Simulation summary

B1 Mo1 (I4_1/amd), (112)-oriented surface | the study of adsorption in HSE06 (starting from r2SCAN's structures) | HSE06 adsorption energy of H: -0.296 eV
Ge4 Mg1 O12 V2 (P1) | r2SCAN+U | shear modulus: 46 GPa | Young's modulus: 120 GPa
C1 O3 Zr8 (C2/m), (110)-oriented surface | PBEsol | surface energy γ: 1.68 J/m2
Mg26NiSe27 (Fm-3m) | B3LYP (remark: the magnetic order is undecided) | maximum magnetic moment on an individual atom: 1.52 μ_B | magnetic polarization J: 0.02 T
Zn2AlO2N (Cmc21), Ag on Al's site | the study of a defect (r2SCAN, against HSE06's band edges) | formation energy of the defect with the Fermi level at mid-gap, under growth conditions that favour it: 5.33 eV
Lu3Ir3Ga8 (Immm) | r2SCAN | E_form: -0.69 eV per atom
KZn4As2P (P4/mmm), (100) surface | band alignment in G0W0 (on r2SCAN's bands) | G0W0 ionization potential: 5.48 eV | depth of the G0W0 quasiparticle conduction band edge below the vacuum level: 4.67 eV
Sc5C2N2 (R-3m), no spin | r2SCAN | volume: 13.8 Å^3/atom